Calculated properties

We ran r²SCAN on an O atom (bonded to 4 Zn; 3.45 Å from the defect) at an O vacancy (charge +2; the missing O was bonded to 1 In and 3 Zn; nearest metals Zn at 1.6 Å, Zn at 2.2 Å, Zn at 2.2 Å, In at 3.2 Å and In at 3.3 Å) in amorphous In-Zn oxide (In:Zn = 1:2) (remark: not checked against measurements; a learned potential made the glass; includes a lasting rearrangement of the glass; without the cell's charged background, about 0.2 eV higher per unit of positive charge; with the core hole its sign may differ) and found that its initial-state contribution to the O 1s binding energy shift from the average over O atoms in the defect-free film is -0.14 eV and its ΔE$_{B}$(O 1s, initial state) with respect to the same site in the defect-free cell is -0.62 eV.
We ran TASK on interstitial O near the SiO$_{2}$/Si$_{0.75}$Ge$_{0.25}$(001) interface, with the Si$_{0.75}$Ge$_{0.25}$ strained to Si (1.8 Å into Si$_{0.75}$Ge$_{0.25}$ from interface 1, Si coordination 2 (charge 0) and 2 (charge -2)) (remark: one site in one model; one charge is only metastable; the defect moves or rebonds away from this site; its depth differs with its charge; the same calculation in HSE06 missed its lab check) and found that its thermodynamic charge transition level ε(0/-2) referenced to the Si$_{0.75}$Ge$_{0.25}$ valence band maximum is 2.26 eV.
When the reaction Al(C2H5)3* → Al(C2H5)2* + C2H5* on Al-terminated γ-TiAl(110) precovered with 17.5 F per nm² (1.37 nm² cell) is calculated with rev-vdW-DF2 (remark: this method missed its lab check on clean surfaces' barriers; the layer has a lower arrangement that the search missed; the barrier may be too high, as the path starts above the reactants' lowest state; the surface itself rearranges; the search may have missed a lower arrangement of the layer; may include a further rebuilding of the surface; it binds differently on the clean surface), the ΔE$_{TS}$ relative to the clean surface (gas-phase reference for both) is 0.81 eV.
When Re-substituted 2H-WSe$_{2}$ (P63/mmc, 2% of W replaced, N_Re = 3.2×10²⁰ cm⁻³) (bulk van der Waals crystal, ordered neutral dopants, lattice fixed at undoped-host r2SCAN+rVV10 values, mm2 (C2v) site, without spin-orbit coupling) is calculated with LAK on r²SCAN+rVV10 geometries (remark: not checked against measurements; another form is close in energy, and other methods may prefer it), the computed majority-channel Re d gap-level centroid, E − E$_{VBM}$ is 0.73 eV, the computed lower band edge of the majority-channel Re d gap level with respect to the VBM is 0.69 eV, the computed top of the majority-spin-channel Re d defect band in the gap, referenced to the VBM is 0.75 eV, the filling of the majority-spin Re d level in the gap is 100 % and the percentage of the majority-spin Re d level in the gap residing on Re is 30 %.
We ran TASK on r²SCAN geometries on AlSb (F-43m) at 6.25% Be occupancy of the Al site (1.1×10²¹ Be atoms per cm³) (regular array of uncharged dopant atoms, r2SCAN+rVV10-optimized cell of the undoped host, spin-orbit effects omitted) (remark: not checked against measurements) and found that its folding-corrected band slope dE/dk at the Fermi surface relative to the undoped band's is 1.01, its Bloch character of the unfolded band at the Fermi energy is 95 %, its Be-projected weight of the band at E$_{F}$ is 1.5 % and its projected weight of the undoped band on the atom to be replaced, at the Fermi surface is 0.8 %.
We ran DD-RSH-CAM on a K$_\text{Ga}$ center in Ga$_{3}$AlP$_{4}$ (space group #215) (ordered alloy) and found that its zero-phonon line for hole capture in charge state -2 is 1.26 eV, its reorganisation energy λ for hole capture by a centre of charge -2 is 0.16 eV, its average phonon energy for hole capture in charge state -2 is 33 meV, its S (Huang–Rhys, lower bound) for h⁺ capture at q = -2 is 4.9, its classical NMP hole-capture barrier (initial charge state -2) is 1.87 eV and its vertical emission energy for radiative hole capture by the -2 state is 1.10 eV.
When a nearest-neighbor Y$_\text{Hf}$–H$_\text{i}$ pair in polar orthorhombic HfO$_{2}$ (space group #29) (charge +1, spin 1/2, about C1 symmetry, nucleus: O with 3 Hf at 2.08 to 2.18 Å and 1 Y at 3.06 Å, 2.72 Å from the atom with the most spin) is calculated with r²SCAN on HSE06 geometries (remark: the electron may be partly the host's own), the ¹⁷O quadrupolar coupling constant C$_{Q}$ is 0.75 MHz and the Voronoi atomic spin population ρ is 0.069 electrons.
We ran r²SCAN-D4//ωB97X-D3(BJ) on an intermediate of the gas-phase ligand exchange Ir(EtCp)(CO)2 + AlCl3 → IrCl(CO)2 + Al(EtCp)Cl2 (S = 0, new bonds formed and old bonds not yet broken) (remark: not checked against measurements) and found that its relative enthalpy ΔH at 298 K (isolated reactants taken as zero) is -27.4 kJ/mol.
When initially bare Ir(100), after adsorbing 10.2 Br per nm² (1.18 nm² cell) is calculated with r²SCAN+rVV10, the N$_{broken}$ (back bonds, per cell) is 0.
We ran r²SCAN on an In atom (with a share of the trapped electrons; neighbours O at 2.12, 2.15 and 2.22 Å; nearest metal In at 2.82 Å; 1.8 Å from the defect) at an O vacancy with one H 2.6 Å away (charge -1; as H on metal; the missing O was bonded to 4 In; the metals nearest to the vacant site are In at 1.8 Å, In at 2.1 Å, In at 2.3 Å, In at 3.0 Å and In at 3.9 Å) in In$_{2}$O$_{3}$ with an amorphous structure (remark: a learned potential made the glass; it may ionize in a larger cell; metals trap two of the electrons, and in HSE06 such forms are almost never as stable as charge +1) and found that its additional s electron count in the atom's sphere compared with its defect-free value is 0.14.
When rock-salt MgO with 1 Sc and 1 Li on Mg sites in a 16-formula-unit supercell (lowest-energy arrangement found, stress-free, space group I4/mmm, pseudocubic axes with a ≤ b ≤ c, single domain at 0 K, clamped strain) is calculated with LDA (remark: the same calculation in r2SCAN+rVV10 missed its lab check; r2SCAN+rVV10 misses the rise in permittivity seen in real (Be,Mg)O films), the average static permittivity ⟨ε$_{s}$⟩ is 10.7, the static k-value in the a direction is 10.6, the static permittivity in the b direction is 10.6 and the static k value in the c direction is 10.8.
When a nearest-neighbor F$_\text{N}$–Sc$_\text{Ga}$ pair in α-GaN (net magnetization 0 μB (q = +2), 1 μB (q = +1)) is calculated with HISS (remark: one charge is never the lowest (negative U); such values missed their lab check), the E$_{rel}$ (q = +2, from the q = +1 geometry) is 1.63 eV.
When NiAl (space group #221) (shear plane (001), shear direction [100], remaining stresses zero) is calculated with r²SCAN (remark: not checked against measurements; approximate; only a few wavevectors were tested), the soft-phonon-limited theoretical strength (true stress) is 20.1 GPa and the engineering shear strain at which the crystal first becomes unstable is 18.1 %.
When B on C's site next to O on C's site in C (space group Fd-3m) (in its lowest form at each charge) is calculated with r²SCAN (remark: the spin is unsure), the algebraically smallest eigenvalue of P$_{ij}$, the elastic dipole tensor, in the -1 charge state with E$_{F}$ at the valence-band edge (positive if the crystal expands) is 1.0 eV, the median eigenvalue of P$_{ij}$ for q = -1 and E$_{F}$ = E$_{v}$ (positive = lattice expansion) is 22.8 eV and the maximum eigenvalue of the elastic dipole tensor P$_{ij}$ for q = -1 and E$_{F}$ = E$_{VBM}$ (positive = expansive) is 23.4 eV.
When the gas-phase ligand exchange Hf(N(CH3)2)3Cp + SiH2Cl2 → Hf(N(CH3)2)2CpCl + SiH2ClN(CH3)2 is calculated with ωB97X-D3(BJ), the ΔS‡ (298 K, 1 bar, singlet path, vs. separated reactants) is -237.9 J/(mol K) and the ZPE contribution to ΔH‡ relative to the separated reactants on the singlet surface is 15.7 kJ/mol.
We ran GGA-PBEsol on the band of the antisymmetric C-H stretch of CH2 bonded to C and N (2 modes per cell) at the reacting site before the step O-SiH2(NEt2)* + H2O → O-SiH2(OH)* + HNEt2 (earlier: SiH2(NEt2)2 binds at O-H and loses NEt2 as HNEt2) on a-InGaZnO$_{4}$ (6.9 OH/nm²) (slab model with a cell area of 1.2 nm²) (remark: not checked against measurements; one small patch, and a learned potential made the glass; rough, from few k-points) and found that its IR intensity per cell summed over both in-plane directions is 18 km/mol.
We ran HSE on interstitial Co in Pb2ZrTiO6 (space group R3m) (with the pure elements as reservoirs) (remark: a lower state may be missing; a hybrid suits this metal reservoir poorly; not checked against measurements) and found that its formation energy (charge -1, Fermi level at VBM) is 5.50 eV.
We ran PW6B95-D3(BJ)//ωB97X-D3(BJ) on the gas-phase protolysis InCl3 + CH3SH → In(CH3S)Cl2 + HCl (remark: the same calculation in ωB97M-V missed its lab check on activation energies; the saddle lies below the separated products) and found that its activation enthalpy at 298 K relative to the separated reactants on the singlet surface is -7.6 kJ/mol.
We ran HSE on a nearest-neighbor Hf$_\text{Al}$–V$_\text{Al}$ pair in corundum (Al$_{2}$O$_{3}$) (charge -3, spin 1/2, about C1 symmetry, nucleus: Al with 6 O at 1.85 to 2.01 Å, 3.62 Å from the atom with the most spin) (remark: the isotropic part lacks core polarization) and found that its isotropic component of the aluminum-27 hyperfine interaction is 30.3 MHz and its ²⁷Al anisotropic hyperfine constant b (A∥ = a + 2b) is 1.51 MHz.
When a Ga atom (neighbours O at 1.87, 1.91, 1.92, 1.92 and 2.17 Å; nearest metal Ga at 2.94 Å; 3.84 Å from the defect) at interstitial H (charge +1; as a hydroxyl; nearest metals In at 2.3 Å, In at 2.6 Å, In at 2.7 Å, In at 2.7 Å and Ga at 3.0 Å) in amorphous In-Ga oxide (In:Ga = 2:1) is calculated with HSE06 on r²SCAN geometries (remark: such values missed their lab check; a learned potential made the glass), the ⁷¹Ga quadrupolar coupling constant C_Q is 22.3 MHz and the quadrupolar asymmetry parameter η$_{Q}$ is 0.45.
When an Au$_\text{i}$ center in β-MoSi$_{2}$ (space group #180) is calculated with DD-RSH-CAM (remark: a lower state may be missing; a charge may not be stable; a further charge may be stable; this method missed its lab check), the highest stable defect charge state is 1 e and the q$_{min}$ (lowest stable charge state) is -1 e.
We ran optB88-vdW//rev-vdW-DF2 on Ru(cymene)(chd)* → Ru(cyclo[C(CH(CH$_{2}$)(CH$_{3}$))CHCHC(CH$_{3}$)CHCH])(chd)* + H* on Ru(10$\bar{1}$5) with 5.9 NH/nm² preadsorbed (1.69 nm² cell, chd: 1,3-cyclohexadiene, cymene: p-cymene) (remark: the same calculation in rev-vdW-DF2 missed its lab check on clean surfaces' barriers; the layer rearranges into a higher form than its reference, and a lower one may exist; the search may have missed a lower arrangement of the layer; a lower path, on which other bonds change too, may exist) and found that its TS energy vs. gas-phase reactant is -1.23 eV and its ΔE$_{TS}$ relative to the clean surface (gas-phase reference for both) is 3.48 eV.
When an O atom (bonded to 3 Ga; 2.62 Å from the defect) at an O vacancy with one H 2.0 Å away (charge -1; as H on metal; the missing O was bonded to 3 Ga; the metals nearest to the vacant site are Ga at 1.2 Å, Ga at 1.5 Å, Ga at 2.9 Å, Ga at 3.3 Å and Ga at 3.5 Å) in amorphous Ga-Zn oxide (Ga:Zn = 5:1) is calculated with HSE06 on r²SCAN geometries (remark: such values missed their lab check; a learned potential made the glass; metals trap two of the electrons; includes a lasting rearrangement of the glass), the electric quadrupole coupling constant C_Q of the O-17 nucleus is 5.45 MHz.
We ran r²SCAN-D4//ωB97X-D3(BJ) on the gas-phase protolysis InCl3 + HBr → InBrCl2 + HCl (remark: the same calculation in ωB97M-V missed its lab check on activation energies; the saddle lies below the separated products) and found that its activation enthalpy at 298 K relative to the separated reactants on the singlet surface is -37.6 kJ/mol.